DFT results

Q: What does r²SCAN+D3(BJ)-ATM give for Mg3HgSe4 [Pmn2_1, orthorhombic]?
A: The computed largest gap near EF is 2.148 eV and the computed gap between the highest occupied and lowest unoccupied levels is 2.148 eV.

Task: estimate the HSE result for a Cr-for-Mn substitution (Cr_Mn) in Sc2Mn2O7 [Fd-3m, cubic] (1/8 substitution).
Answer: computed largest gap near EF 2.511 eV, computed gap between the highest occupied and lowest unoccupied levels 2.511 eV, total magnetization of the cell 23 Bohr magnetons and maximum site-projected spin moment 2.773 Bohr magnetons

Task: estimate the GGA-PBEsol result for a Cl-for-Se substitution (Cl_Se) in NaSe [P6_3/mmc, hexagonal] (1/16 substitution).
Answer: computed largest gap near EF 0.627 eV and computed gap between the highest occupied and lowest unoccupied levels 0.000 eV

Q: What does HLE17 give for a neutral O vacancy (site 1 of 2) in MgIn2GeO6 [R3] (40-atom cell)?
A: The computed largest gap near EF is 1.629 eV and the computed gap between the highest occupied and lowest unoccupied levels is 1.629 eV.